First-principles data

Within r²SCAN, a (110) slab of Ti2MoAl (thickness of about 14 Å, with substitution of the outermost Ti by W) is found to have a workfunction of 5.00 eV.
Within r²SCAN+D3(BJ)-ATM, an atomically thin sheet of Zr2TaSe5Te (space group Cm) (2-layer) (remark: doubtful) is found to have a workfunction of 5.04 eV.
Within r²SCAN+D3(BJ), an atomically thin sheet of OsO2Cl2 (space group I4/mmm) (2-layer) (remark: doubtful) is found to have a workfunction of 7.05 eV.
Within r²SCAN+rVV10, a (110)-oriented surface of La2RhSn4 (space group Amm2) (8.1 Å thick film) is found to have a workfunction of 3.63 eV.